Computed values

wz-CoO(0001) with 5.7 bridging OH nm⁻², as a model of the native oxide on cobalt, Hf(NO3)4 adsorbed, slab cell with a surface area of 1.40 nm²
functional: r2SCAN+rVV10
remark: includes a rearrangement of the surface; the adsorbed molecule has a nearly broken bond
change in the surface-normal dipole moment per cell on adsorption, positive if its positive end is on the vacuum side: -0.41 e Å
zero-point correction to the adsorption energy, ΔE_ZPE: 0.00 eV
entropy change on adsorption (harmonic approximation, 250 °C, 1 bar): -201 J/(mol K)